First-principles data

## Ti3BO [P2_1/c]
r2SCAN meta-GGA results
net magnetization: 0.00 Bohr magnetons per atom

## TmTi31C32 [Cm]
r2SCAN meta-GGA results
remark: 4f moments left out
net magnetization: 0.00 Bohr magnetons per atom

## BeZnCd2Te4 [I-4]
DFT (PBEsol) results
shear elastic modulus: 21 GPa
modulus of elasticity in tension: 55 GPa

## SnK3Te3 [C2/m]
r²SCAN+rVV10 results
shear elastic modulus: 8 GPa
modulus of elasticity in tension: 22 GPa